Computed values

Crystal & Symmetry & System & Method & Remark & Result \\
\hline
BaSrMg & F-43m & - & MS-B86bl & - & DOS within ~0.2 eV of EF 1.752 states/eV per atom; average Fermi velocity 2.447 10⁵ m/s \\
delta-AuSn & P63/mmc & -1.2% biaxial strain in the (0001) plane & r2SCAN+D3(BJ) & - & DOS within ~0.2 eV of EF 0.316 states/eV per atom; average Fermi velocity 11.95 10⁵ m/s; E(ε) − E(0) 3.636 meV/atom; average in-plane stress (tensile positive) -2.183 GPa \\
ZrSn6 & Fm-3m & - & AM05 & doubtful: the k-mesh, or the interpolation on it, may be too coarse & DOS within ~0.2 eV of EF 0.687 states/eV per atom \\
NbPt2Zn3 & P4/mmm & on the lattice of NbNi2Zn3 & AM05 & - & DOS within ~0.2 eV of EF 0.276 states/eV per atom \\
Sr5Mg & P-62m & on the lattice of Ca5Mg & DFT (r2SCAN) & doubtful: the average over energy may be far from the value at the Fermi level itself, and can even change the other way & DOS within ~0.2 eV of EF 0.874 states/eV per atom \\
TiNb5 & C2/m & - & DFT (r2SCAN) & - & DOS within ~0.2 eV of EF 1.463 states/eV per atom \\
TaRhNiMn & I-4m2 & - & PBEsol+SOC & not the ground state & DOS within ~0.2 eV of EF 0.772 states/eV per atom; largest atomic spin magnetic moment 3.000 μ_B; maximum on-site orbital magnetic moment (absolute value) 0.025 μ_B \\
Ta3Au2 & I4/mmm & - & r2SCAN+SOC & - & DOS within ~0.2 eV of EF 0.607 states/eV per atom \\
LaScPd2 & P4/mmm & - & DFT (r2SCAN) & - & DOS within ~0.2 eV of EF 0.890 states/eV per atom; average Fermi velocity 4.369 10⁵ m/s; direction-averaged Drude plasma frequency 5.302 eV; in-plane Drude plasma frequency 5.589 eV; ħω_p,c 4.676 eV; (ρλ)_avg over directions 8.858 10⁻¹⁶ Ω m² \\
Ti3Pt4 & I4/mmm & +1.6% uniaxial strain along [100] & BLYP & - & DOS within ~0.2 eV of EF 0.788 states/eV per atom \\
Hf2BSe MAX phase & - & - & BLYP & - & DOS within ~0.2 eV of EF 0.428 states/eV per atom \\
MgTaCo2 & P4/mmm & - & r2SCAN+SOC & - & DOS within ~0.2 eV of EF 0.481 states/eV per atom; largest atomic spin magnetic moment 1.001 μ_B; maximum on-site orbital magnetic moment (absolute value) 0.036 μ_B \\
Sr2CuO3 & Immm & -2% biaxial strain in the (010) plane & hybrid DFT (HSE06) & - & DOS within ~0.2 eV of EF 0.084 states/eV per atom; E(ε) − E(0) 7.397 meV/atom; average in-plane stress (tensile positive) -4.308 GPa \\
Sr3CaCu2 & P4/mmm & - & WC & - & DOS within ~0.2 eV of EF 0.904 states/eV per atom \\
TaAu3 & P4/nmm & - & DFT (r2SCAN) & - & DOS within ~0.2 eV of EF 0.612 states/eV per atom \\
NbV2C & Cmcm & - & DFT (r2SCAN) & - & DOS within ~0.2 eV of EF 0.451 states/eV per atom \\